junction between In0.3125Al0.3125Ga0.375N and GaN, pseudomorphic on ZnO(0001) by HSE06 with spin–orbit coupling -> calculated second layer's gap 3.04 eV